Simulation summary

With LAK on r²SCAN geometries, we obtain for an O atom (bonded to 3 In and 1 Ga; 3.26 Å from the defect) at interstitial H (charge -1; as a hydroxyl; nearest metals Ga at 2.5 Å, Zn at 2.6 Å, Zn at 2.7 Å, In at 2.7 Å and Zn at 2.8 Å) in non-crystalline InGaZnO4 formed by cooling at 270 kelvin per picosecond (remark: such values missed their lab check; a learned potential made the glass; it may ionize in a larger cell; metals trap two of the electrons, and in HSE06 such forms are almost never as stable as charge +1; includes a lasting rearrangement of the glass) a ¹⁷O QCC (C_Q) of 2.91 MHz.